Simulation summary

Ga1 La1 N1 Pd1 (space group No. 129); r²SCAN; average volume per atom: 17.6 Å³/atom